theta-alumina, complex formed by a N substitutional on O and an Al vacancy (N_O–V_Al), charge +3, spin 1/2, on the Al site with 4 O at a mean 1.77 Å and the O site with 3 Al at a mean 1.83 Å, about Cs symmetry, nucleus: O with 1 N at 1.34 Å and 3 Al at 2.15 to 2.17 Å, 1.34 Å from the atom with the most spin by HSE06 -> ¹⁷O HFC principal value A_ii (lowest in magnitude) -1.62 MHz, ¹⁷O HFC principal value A_ii (second largest in magnitude) -5.96 MHz, principal component of A(¹⁷O) with the largest absolute value -82.2 MHz, core spin-polarisation contribution to A_iso(¹⁷O) 18.3 MHz